First-principles data

With DFT-r2SCAN, we obtain for LaPt in Pnma, #62 a mean Bader basin volume V$_{Bader}$ of La of 21.9 Å3 and a mean Bader basin volume V$_{Bader}$ of Pt of 28.7 Å3.

Calculations on SrCa$_{2}$RhIn in P4/mmm, #123 with DFT-r2SCAN yield a CIELAB lightness L* of 72, an a* of -4, a b* of 8 and a C*$_{ab}$ of 9.

Calculations on Y$_{2}$IrGa$_{6}$ in C2/m, #12 with DFT-r2SCAN yield a formation enthalpy of -0.63 eV/atom.

With DFT-r2SCAN, we obtain for Y4SbPS2 in P2/m a 400–700 nm absorption cross section per volume of a sphere in water in the small-particle limit of 13 μm²/μm³ and a 700–1350 nm absorption cross section per volume of a sphere in water in the small-particle limit of 19 μm²/μm³.

Calculations on RaCeMn$_{2}$O$_{5}$ in P4/mmm, #123 with r2SCAN+U yield a mean Bader basin volume V$_{Bader}$ of Ra of 25.0 Å3, a mean Bader basin volume V$_{Bader}$ of Ce of 16.2 Å3, a mean Bader basin volume V$_{Bader}$ of Mn of 9.9 Å3 and a mean Bader basin volume V$_{Bader}$ of O of 13.0 Å3.

Calculations on DyMo6Se8 in R-3 with DFT-r2SCAN yield an unscreened plasma energy of the conduction electrons of 1.25 eV, a smallest principal value of unscreened ħω_p of 0.83 eV, a lowest plasmon energy of 21.16 eV, an absorptance averaged over the solar spectrum in the opaque limit of 60 %, a luminous transmittance of a 10 nm thick film of 27 % and a width of the hyperbolic region of 0.00 eV.

With DFT-r2SCAN, we obtain for Ca3Ag6In5 in Immm a formation enthalpy of -0.34 eV/atom.

With DFT-r2SCAN, we obtain for MnAu4Bi in P4/mmm a plasma frequency of 6.07 eV, an RMS Fermi velocity of 9.43 ×10⁵ m/s, a resistivity–mean free path product (ρλ) of 13.2 ×10⁻¹⁶ Ω m², an ω$_{p}$,min of 5.33 eV, a maximum Drude plasma frequency of 6.41 eV and a resistivity–mean free path product along the best axis of 11.8 ×10⁻¹⁶ Ω m².